Computed values

Within HISS, a (11-20)-oriented surface of SrPtTeO6 (P312, No. 149) (7.9-Å-thick slab) is found to have a calculated VBM–CBM gap of 2.85 eV. Within r2SCAN, BaPt2AsSb (P21/m, No. 11) is found to have a cell volume per atom of 22.7 Å^3/atom. Within HSE06, a Pt substitutional on Ru (4-fold site) in Y3Ru3Ga8 (C2/m, No. 12) (substituted fraction x = 1/6) is found to have a substitution energy E_sub of -1.36 eV. Within HISS, a neutral Al-on-Sc antisite defect (site 3 of 4) in Sc5Al3N8 (P2/m, No. 10) (cell size N_atoms = 32) is found to have a calculated max. energy gap near E_F of 2.277 eV and a calculated energy gap between occupied and unoccupied states of 2.277 eV. Within PBEsol+DMFT, CuMn5S8 (F-43m) is found to have a largest lasting magnetic moment of any d shell in the paramagnetic regime of 3.755 μB and a largest instantaneous d-electron local moment of 3.900 μB. Within LDA, a neutral native S interstitial in Hf3TiS2Se6 (P3m1, No. 156) (cell size N_atoms = 48) is found to have a calculated energy gap between occupied and unoccupied states of 0.000 eV. Within HSE06, a Sn substitutional on W in WGe2 (I4/mmm, No. 139) (substituted fraction x = 1/9) is found to have a substitution energy E_sub of 4.26 eV. A Lu substitutional on Ti in half-Heusler TiPtGe (substituted fraction x = 1/8) was studied in B3PW91 (remark: doubtful), where its net spin magnetisation per cell equals 0.250 μB and its highest spin moment of any atom equals 0.028 μB. Ru2CoAl3 (I4/mmm, No. 139) was studied in HSE06, where its bulk modulus B_0 equals 215 GPa. Within r2SCAN, a neutral missing C atom (site 2 of 3) in Ti6Cr2C3N5 (P1, No. 1) (32-atom supercell, referenced to the pure elements) is found to have a defect formation energy of 1.23 eV. A (100)-oriented surface of KHSe3 (P-1, No. 2) (6.3-Å-thick slab) was studied in LDA (remark: doubtful: it includes the strain energy of another functional's geometry), where its surface energy γ equals 0.26 J/m^2. A (110)-oriented surface of Hf5Co4Zn (P4/mmm, No. 123) (4.4-Å-thick slab) was studied in r2SCAN (remark: doubtful), where its WF equals 3.96 eV. A (101)-oriented surface of Y5CuGa4 (P4/mmm, No. 123) (13.7-Å-thick slab) was studied in HSE06, where its near-Fermi-level density of states (DOS, window half-width ≈ 0.2 eV) equals 0.476 states/eV per atom. A (111)-oriented surface of L12 Fe3Ni (6.0-Å-thick slab) was studied in WC (remark: doubtful: it includes the strain energy of another functional's geometry), where its surface energy γ equals 2.59 J/m^2. Within PBEsol, a neutral V vacancy in Cr2MoVO6 (R3) (40-atom cell, from the pure elements) is found to have a defect formation energy of 3.06 eV. P substituting for S in Na2HSI (P21/m) (1 in 8) was studied in GAM, where its calculated max. energy gap near E_F equals 1.874 eV and its calculated energy gap between occupied and unoccupied states equals 0.575 eV.